DFT results

With r2SCAN+U+rVV10, we obtain for triclinic LuO₄W (space group P-1) (remark: without LO-TO splitting) a highest-frequency Γ mode without LO–TO splitting of 846 cm-1.
With r2SCAN meta-GGA, we obtain for tetragonal AgAl₃As₂Te₂ (space group P-4m2) (remark: without LO-TO splitting) a highest-frequency Γ mode without LO–TO splitting of 378 cm-1.